Q: What does DFT (PBE) give for Ge4STeSe2 (Pm) ((001) in-plane biaxial strain of -0.5%) (remark: doubtful)?
A: The conduction-band effective mass is 0.24 mₑ.

Q: What does DFT (LDA) give for Cs2Ni3P2I2 (Fmm2) (pressure: 1 GPa) (remark: doubtful)?
A: The conduction-band effective mass is 0.71 mₑ.

Q: What does r2SCAN+rVV10 give for PdN6H12O4 (C2/m) ((001) in-plane biaxial strain of +2.4%)?
A: The volume per atom is 8.8 Å³ per atom.

Task: estimate the DFT (PBEsol) result for Li5AgO2S (P4/mmm) (uniaxial strain ε = -1.5% along [100]) (remark: doubtful).
Answer: conduction-band effective mass 0.77 mₑ

Q: What does rev-vdW-DF2 give for InPbS (R-3m) (at 1 GPa)?
A: The volume per atom is 28.3 Å³ per atom.

Task: estimate the DFT (r2SCAN) result for MnFeCoNi5 (Pmm2) (remark: doubtful: it includes the strain energy of another functional's geometry).
Answer: ΔHf -0.15 eV atom⁻¹

Q: What does EAM (force field) give for W2Ag (Fmmm) (uniaxial strain ε = +1.5% along [100])?
A: The volume per atom is 16.9 Å³ per atom.

Task: estimate the MACE-MPA-0 (machine-learned potential) result for Zr2MoN3 (I4/mmm).
Answer: bulk modulus B0 269 GPa